Simulation summary

Calculations on an O atom (in C2H3O2; bonded to C) of reacted acetic acid (split into C2H3O2 (on Si) and H (on O)) on dried amorphous SiO2, with strained, exposed Si and 1.4 free OH per nm² (coverage 0.69 per nm²) with HSE06 ΔSCF on r²SCAN+rVV10 geometries (remark: its lab check passed, but had no case like this; one small patch, and a learned potential made the glass; the surface is metastable, as it has a lower form; other products may be lower) yield a BE(O 1s) relative to E_vac of the surface prior to adsorption (single-line experimental calibration) of 538.15 eV and an oxygen 1s core-electron binding energy shift (ΔCEBE) from the same level in the substrate of -0.01 eV.